First-principles data

amorphous InGaZnO_x (In/Ga/Zn molar ratio 3/1/1), defect-free, quenched sample 6
functional: r2SCAN ΔSCF
remark: such values missed their lab check; a learned potential made the glass
change in the average core-level separation E_b(O 1s) − E_b(In 3d) compared with the In₂O₃ crystal: -0.01 eV
Δ(ΔBE) vs. crystalline β-Ga₂O₃ (mean O 1s BE minus mean Ga 2p BE): -0.42 eV
change in the average core-level separation E_b(O 1s) − E_b(Zn 2p) compared with the ZnO crystal: -0.33 eV

amorphous In-Ga-O with In:Ga = 1:1, defect-free, quenched sample 8
functional: LAK ΔSCF on r2SCAN geometries
remark: such values missed their lab check; a learned potential made the glass
change in the average core-level separation E_b(O 1s) − E_b(In 3d) compared with the In₂O₃ crystal: 0.17 eV
Δ(ΔBE) vs. crystalline β-Ga₂O₃ (mean O 1s BE minus mean Ga 2p BE): -0.31 eV

amorphous InGaZnO_x (In/Ga/Zn molar ratio 3/2/1), defect-free, quenched sample 5
functional: r2SCAN ΔSCF
remark: such values missed their lab check; a learned potential made the glass
change in the average core-level separation E_b(O 1s) − E_b(In 3d) compared with the In₂O₃ crystal: 0.09 eV
Δ(ΔBE) vs. crystalline β-Ga₂O₃ (mean O 1s BE minus mean Ga 2p BE): -0.33 eV
change in the average core-level separation E_b(O 1s) − E_b(Zn 2p) compared with the ZnO crystal: -0.35 eV

amorphous In-Ga-O with In:Ga = 1:2, defect-free, quenched sample 7
functional: HSE06 ΔSCF on r2SCAN geometries
remark: such values missed their lab check; a learned potential made the glass
change in the average core-level separation E_b(O 1s) − E_b(In 3d) compared with the In₂O₃ crystal: 0.31 eV
Δ(ΔBE) vs. crystalline β-Ga₂O₃ (mean O 1s BE minus mean Ga 2p BE): -0.13 eV

amorphous In-Zn-O with In:Zn = 1:2, defect-free
functional: LAK ΔSCF on r2SCAN geometries
remark: such values missed their lab check; a learned potential made the glass
Δ(mean ΔBE O 1s − In 3d) vs crystalline In₂O₃, mean of 7 quenched samples: -0.04 eV
minimum over 7 quenched samples of the change in the average O 1s minus In 3d binding-energy separation relative to crystalline In₂O₃: -0.09 eV
Δ⟨BE(O 1s) − BE(In 3d)⟩ vs crystalline In₂O₃, max over 7 quenched samples: 0.04 eV
1-sigma scatter of the change in the average XPS binding energy difference O 1s − In 3d (7 quenched samples): 0.05 eV
Δ(mean ΔBE O 1s − Zn 2p) vs crystalline ZnO, mean of 7 quenched samples: -0.52 eV
minimum over 7 quenched samples of the change in the average O 1s minus Zn 2p binding-energy separation relative to crystalline ZnO: -0.62 eV